Calculated properties

harmonic transition-state theory on RPBE//rev-vdW-DF2 gives the elementary step SiH$_3$CH$_3$* → SiH$_2$CH$_3$* + H* on NiSi(111) (Ni/Si termination, CH$_2$CHCH$_2$ precoverage 1.7 nm⁻²) (1.16 nm² cell) a log10 of the site-normalized backward rate constant in s⁻¹ at unit coverages, 300 °C of 1.4 and a log10 of the probability of reaction per impinging gas molecule at 300 °C, provided the layer does not block it of -6.9.
harmonic transition-state theory on RPBE//rev-vdW-DF2 gives the dissociation of adsorbed AlH$_3$ into adsorbed AlH$_2$ and H on Pt(111) (remark: a bond is so stretched that an adsorbate may be little more than its pieces) a log10 of the site-normalized backward rate constant in s⁻¹ at unit coverages, 300 °C of 9.8.